DFT results

With r2SCAN+rVV10, we obtain for the (111) surface of HfZn in Pm-3m a surface energy σ of 2.35 J m⁻².